With HSE06+D3, we obtain for CO2 [R-3c] a calculated minimum direct band gap of 8.466 eV.